According to r2SCAN on rescaled RPBE geometries, a H_i center in cubic cobalt metal (space group Fm-3m, #225) (FM state, most stable position, H 6-fold coordinated to Co, H chemical potential from H2(g)) (remark: this functional tends to overestimate metals' moments) has an E_sol (no ZPE) of 0.39 eV and a solution energy including RPBE zero-point energy of 0.41 eV.
At the r²SCAN level, interstitial La at the 30° Shockley partial in cubic elemental silicon (space group Fd-3m, #227) (Burgers vector 1/6⟨112⟩, line along ⟨110⟩, glide plane (111), core structure: glide set, with its core atoms paired along the line, one defect per 15.4 Å of line) shows a dNN(La) at the dislocation core, q = +1 of 2.8 angstrom, a Löwdin Q(La), core site, charge state +1 of 0.27 e, a separation between the most favourable binding site and the centre of the dislocation core in charge state +1 of 0.9 angstrom and a ΔV/V (Voronoi) of its most favorable site in the clean core (q = +1) of 5.3 %.
According to rev-vdW-DF2, the elementary step *EtCp + *O → *cyclo[C(CH2CH2)CHCHCHCH] + *OH over Mo(110) (remark: not checked against measurements) has a surface reaction energy ΔE, each adsorbate in its own cell of 0.55 eV.
According to r2SCAN with HSE06 band edges + a polaron self-interaction correction, interstitial Cl in cubic Y2O3 (space group Ia-3) (remark: a lower state may be missing; the guest may have taken a host atom's site; a charge may not be stable; such peaks were too low in GaN) has an emission maximum assuming radiative electron capture by a center of charge 0 of 2.54 eV.
According to HSE06, a H_i center in zincblende Si0.5Ge0.5 (ordered-alloy cell, spin magnetization 0 μB with defect charge +1 and 1 μB with defect charge 0, defect charge 0 taken in a metastable atomic arrangement) (remark: one charge is never the lowest (negative U); such barriers missed their lab check, and real ones can be far lower) has a Marcus electron-capture barrier, q = +1 of 0.13 eV, a classical hole-capture energy barrier from the crossing of the configuration-coordinate curves, initial charge 0 of 1.25 eV and a nonradiative hole capture barrier in the Marcus approximation, charge state 0 before capture of 2.25 eV.
At the GGA-PBEsol level, cubic indium monophosphide (space group F-43m, #216) (relaxed shear on the (111) plane in the [11-2] direction at a fixed hydrostatic pressure of −2 GPa, stress and strain measured from equilibrium at that pressure) shows a true shear stress τ at γ = 21% of 3.63 GPa, a true shear stress τ at γ = 24.5% of 3.94 GPa, a true shear stress τ at γ = 28% of 4.18 GPa, a true shear stress τ at γ = 31.5% of 4.34 GPa, a true shear stress τ at γ = 35% of 4.37 GPa and a true shear stress τ at γ = 38.5% of 4.30 GPa.
At the ωB97M-V/SMD//B3LYP-D4 level, the first transition state for cleavage of the Ga–Sb bond in the GaSb cluster model Ga(OH)2(H2O)-SbH2 by OH⁻ in aqueous solution (3 further explicit waters, etchant at 1 mol/L, hydrolysis; at this point: Ga-O forms and Ga-Sb breaks) shows a Ga(central)–Sb(leaving) Wiberg index of 0.30, an IAO atomic charge at the Ga centre of 1.24 e, a partial charge on the leaving antimony from intrinsic atomic orbital analysis of -0.44 e and a Wiberg index for the partially formed Ga-O bond of 0.40.
At the r²SCAN level, an In atom (bonded to 5 O; to 6 O without the defect; 3.90 Å from the defect) at interstitial H (charge -1; as H on metal; nearest metals In at 1.8 Å, In at 1.9 Å, Zn at 2.9 Å, In at 3.0 Å and Zn at 3.4 Å) in amorphous oxide of In and Zn in the atomic ratio 2:1 (remark: not checked against measurements; a learned potential made the glass; usually not the lowest form at this charge; without the cell's charged background, about 0.2 eV higher per unit of positive charge; with the core hole its sign may differ) shows an initial-state contribution to the In 1s binding energy shift from the average over In atoms in the defect-free film of -0.47 eV and an initial-state In 1s core-level binding energy shift relative to the same atom in the defect-free structure of -0.02 eV.
According to HSE06, the O_i-H_i complex in A-type lanthanum sesquioxide (charge 0, spin 1/2, about Cs symmetry, nucleus: O with 1 H at 1.47 Å and 4 La at 2.30 to 3.02 Å, part of the defect, 2.02 Å from the atom with the most spin) (remark: this charge is never the stable one) has a local p-channel spin population (PAW-sphere projection) of 0.375 electrons.
At the B2GP-PLYP-D3(BJ)//ωB97X-D3(BJ) level, the gas-phase dissociative electron attachment e⁻ + Hf(SiMe3)Cl3 → Hf(SiMe3)Cl2 + Cl⁻ (remark: not checked against measurements) shows a thermochemical onset at 0 K of 2.07 eV.
At the LAK on r2SCAN geometries level, an O atom (bonded to 2 Ga and 2 Zn; 3.14 Å from the defect) at an O vacancy (charge 0; the missing O was bonded to 2 Ga and 1 Zn; nearest metals Ga at 1.5 Å, Ga at 1.6 Å, Zn at 2.0 Å, Zn at 2.7 Å and Zn at 3.6 Å) in amorphous oxide of Ga and Zn in the atomic ratio 1:2 (remark: such values missed their lab check; a learned potential made the glass; the sign means little, as η is near 1) shows an oxygen-17 quadrupolar coupling C_Q of -1.41 MHz.
According to PBEsol + Landauer transport, the asymmetric 54.0° grain boundary (-2 -11 8)/(-4 -1 2) (Σ63) in fcc Ir (remark: the same calculation in r2SCAN missed its lab check; a lower structure may exist) has a RA of 0.613 fΩ m², a ⟨R⟩ for electrons impinging from the (-2 -11 8) grain of 55.5 %, a ⟨R⟩ for electrons impinging from the (-4 -1 2) grain of 55.7 % and a specific Landauer conductance (per unit area) of 0.9067 ×10¹⁵ S/m².
At the r2SCAN-D4//ωB97X-D3(BJ) level, the gas-phase dissociation LaH(vinyl)2 → LaH(vinyl) + C2H3 (remark: not checked against measurements) shows a BDE(0 K) of 3.11 eV.
According to transition-state theory with Eckart tunneling on ωB97M-V//ωB97X-D3(BJ), the gas-phase addition MoO2Br2 + Si2H6 → MoO(SiH3O)(SiH3)Br2 (remark: not checked against measurements; may be far slower at low pressure) has a log₁₀ of the rate coefficient in cm³ molecule⁻¹ s⁻¹ at 100 °C in the high-pressure limit of -34.4, a log₁₀ of the rate coefficient in cm³ molecule⁻¹ s⁻¹ at 200 °C in the high-pressure limit of -30.4, a log₁₀ of the rate coefficient in cm³ molecule⁻¹ s⁻¹ at 300 °C in the high-pressure limit of -27.7 and a log₁₀ of the rate coefficient in cm³ molecule⁻¹ s⁻¹ at 400 °C in the high-pressure limit of -25.8.
At the r2SCAN+rVV10 level, initially unpassivated NiAl(110) with sulfur adsorbed to an areal density of 8.7 atoms/nm² (0.92 nm^2 surface supercell) (remark: a rebuilt layer, which a real surface needn't reach; this method missed its lab check on level shifts) shows a work function Φ of 5.57 eV and a work function shift with respect to the unmodified surface of 0.70 eV.
At the HSE06 level, fluorine substituting for oxygen in amorphous indium gallium zinc oxide (In:Ga:Zn = 2:3:1) (O site originally coordinated by two Ga (1.88, 2.02 Å), one Zn (2.12 Å) and one In (2.22 Å)) (remark: a learned potential made the glass; not checked against measurements; one site in one model) shows a (+/−) thermodynamic transition level below the conduction band edge of -0.83 eV.
According to r2SCAN+rVV10, the reaction O-H* + AlEt3 → O-AlEt2* + C2H6 (first ligand exchange) on OH-terminated amorphous Ta2O5 (4.7 OH/nm²) (periodic surface cell, 1.27 nm²) (remark: one patch of a glass that a learned potential made) has a bond distance of the new Al-O bond in the product state of 1.84 angstrom.
At the HSE06 ΔSCF on r2SCAN geometries level, a Ga atom (neighbours O at 1.83, 1.94, 1.95, 1.98 and 2.01 Å; nearest metal Zn at 3.07 Å) in non-crystalline In–Ga–Zn oxide with [In]:[Ga]:[Zn] = 4:2:3 (sample 5, generated by quenching, no defect introduced) (remark: not checked against measurements; a learned potential made the glass) shows a Ga 2p XPS binding energy shift vs. the mean over Ga atoms in the defect-free film of 0.30 eV.
According to HSE06, interstitial F in a stack of amorphous HfO2 between Pt(111) electrodes (1.9 Å from the electrode's outer plane at interface 1, 9.9×10¹³ per cm²) (remark: one site in one model; only metastable here; run without spin; not checked against measurements) has a ΔEf at the gate-electrode Fermi level, F2 molecules as reference of -2.27 eV.
According to rev-vdW-DF2//r2SCAN+rVV10, the reaction O-H* + Al(OiPr)3 → O-Al(OiPr)2* + iPrOH (first ligand exchange) on (0001)-oriented α-Al2O3 with a hydroxylated surface, 15.3 bridge-bonded OH per nm² (periodic surface cell, 1.37 nm²) (remark: not checked against measurements) has an adsorption energy of the reactant before it reacts (negative values mean binding) of -2.76 eV and a reaction energy at the most stable site found, from separated reactants to separated products of -1.89 eV.
According to RPBE//rev-vdW-DF2, the reaction SiI3CH2CHCH2* → CH2CHCH2* + SiI3* on Si-terminated NiSi2(111) (remark: only an estimate, as no saddle converged; the reactant is unbound in this method, so this means little) has an activation energy (Ea) relative to the adsorbed reactant state of 0.96 eV.
According to ωB97M-V without VV10//ωB97X-D3(BJ), gaseous Rh(N2) (name: (dinitrogen)rhodium) has a μ_tot of 1.90 D.
According to a collision-limit estimate on ωB97M-V//PBE0-D3(BJ), the gas-phase reaction B(nPr)3 → B(nPr)2 + nPr (remark: not checked against measurements) has a log₁₀ of the upper-bound high-pressure-limit rate coefficient in s⁻¹ at 200 °C of -25.9, a log₁₀ of the upper-bound high-pressure-limit rate coefficient in s⁻¹ at 300 °C of -17.8 and a log₁₀ of the upper-bound high-pressure-limit rate coefficient in s⁻¹ at 400 °C of -12.1.
According to optB88-vdW//r2SCAN+rVV10, the reaction HfCp(NMe2)3 → C11H22HfN3* + H* (by C-H scission; HfCp(NMe2)3 = (cyclopentadienyl)tris(dimethylamido)hafnium) at a full inhibitor layer of butyl(dimethylamino)dimethylsilane (bound by SiMe2(nBu)(NMe2) → SiC8H20N* + ½ H2; 2.0 per nm²) on bare W(110) (1.48 nm² cell) (remark: not checked against measurements; a product has no bond to the surface, and might desorb) has a ΔE_rxn (separated reactants → adsorbed products) of -0.19 eV.
According to HSE06 on r2SCAN geometries, an In atom (bonded to 4 O; to 5 O without the defect; 2.71 Å from the defect) at an O vacancy (charge +2; the missing O was bonded to 4 In; nearest metals In at 1.8 Å, In at 2.3 Å, In at 2.7 Å, In at 2.7 Å and In at 3.4 Å) in amorphous In-Zn oxide (In:Zn = 1:1) (remark: such values missed their lab check, which had only other elements; a learned potential made the glass; the structure isn't a minimum in HSE06; includes a lasting rearrangement of the glass) has a ¹¹⁵In NMR quadrupolar coupling parameter C_Q of -164 MHz.
According to RPBE//rev-vdW-DF2, HI* + * → H* + I* on Si-terminated Mo3Si(110), with * a surface site (remark: not checked against measurements) has a surface reaction energy ΔE, each adsorbate in its own cell of -0.89 eV.
At the r²SCAN level, an O atom (bonded to 1 Ga and 2 Zn; 2.87 Å from the defect) at an O vacancy holding one H (charge -1; as H on metal; the missing O was bonded to 1 In and 2 Zn; nearest metals Zn at 1.8 Å, In at 2.1 Å, Zn at 2.8 Å, Zn at 2.8 Å and Zn at 3.0 Å) in non-crystalline In–Ga–Zn oxide with [In]:[Ga]:[Zn] = 1:3:6 (remark: not checked against measurements; a learned potential made the glass; it may ionize in a larger cell; metals trap two of the electrons, and in HSE06 such forms are almost never as stable as charge +1; without the cell's charged background, about 0.2 eV higher per unit of positive charge; with the core hole its sign may differ) shows an initial-state contribution to the O 1s binding energy shift from the average over O atoms in the defect-free film of -0.38 eV and an initial-state O 1s core-level binding energy shift relative to the same atom in the defect-free structure of -0.02 eV.
According to r2SCAN+rVV10, (Zn, Si) co-doped layered hexagonal AlN with 16.7% Zn and 16.7% Si on the cation sites, layers held flat (stress-free, Al32Zn8Si8N48 SQS supercell, one configuration) has a V per cation of 19.60 Å^3 and an axial ratio c/a of 1.283.
According to r²SCAN, an O atom (bonded to 1 In, 1 Ga and 1 Zn; 2.85 Å from the defect) at an O vacancy holding one H (charge -1; as H on metal; the missing O was bonded to 2 In and 1 Ga; nearest metals Ga at 1.8 Å, In at 2.2 Å, In at 2.4 Å, Ga at 3.4 Å and Zn at 3.5 Å) in non-crystalline In–Ga–Zn oxide with [In]:[Ga]:[Zn] = 3:1:2 (remark: such values missed their lab check; a learned potential made the glass; it may ionize in a larger cell; metals trap two of the electrons, and in HSE06 such forms are almost never as stable as charge +1) has an oxygen-17 quadrupolar coupling C_Q of 5.20 MHz and an EFG tensor asymmetry of 0.25.
According to PBEsol with a finer k-mesh on r2SCAN+rVV10 geometries, tetragonal (P4mm) KNbO3(001) sandwiched between SrO-terminated SrNbO3(001) electrodes under short-circuit conditions (monodomain ferroelectric of 17 cation planes with NbO2 terminations, cubic-perovskite-type SrNbO3 epitaxially strained to it, atomically sharp interfaces) (remark: the same calculation in r2SCAN+rVV10 missed its lab check; sensitive to the k-mesh; carriers spilled into the film in r2SCAN+rVV10, so barriers and fields reflect a pinned band edge, not the interface; rough, as the potential in the film isn't linear; includes any change in the interface's bonding) has an n-type Schottky barrier for P away from the electrode relative to P toward it of -0.03 eV.
According to r²SCAN, a free-standing 1.79 nm thick (100) film of orthorhombic nickel monosilicide (space group Pnma, #62) (28 atomic layers, Si termination top and bottom, bulk-truncated d12(Si–Ni) = 0.87 Å, 300 K, I ∥ [010], site-projected within atomic spheres) has a layer-resolved ballistic conductance fraction (layer 1 from the top, Si plane) of 2.4 %, a layer-resolved ballistic conductance fraction (layer 2 from the top, Ni plane) of 8.7 %, a layer-resolved ballistic conductance fraction (layer 3 from the top, Ni plane) of 7.3 %, a layer-resolved ballistic conductance fraction (layer 4 from the top, Si plane) of 1.3 %, a layer-resolved ballistic conductance fraction (layer 5 from the top, Si plane) of 1.6 % and a layer-resolved ballistic conductance fraction (layer 6 from the top, Ni plane) of 4.9 %.
At the ωB97M-V/SMD//B3LYP-D4 level, the fourth transition state in the aqueous cleavage of the Ge-O bond of GeCl2(OH)-OGeH3 (a cluster model of GeO2) by acid hydrolysis with H3O⁺ (3 further explicit waters, etchant at 1 mol/L, associative path; at this point: Ge-O breaks) shows a Ge(central)–O(leaving) Wiberg index of 0.13, an IAO atomic charge at the Ge centre of 1.43 e and a partial charge on the leaving oxygen from intrinsic atomic orbital analysis of -0.83 e.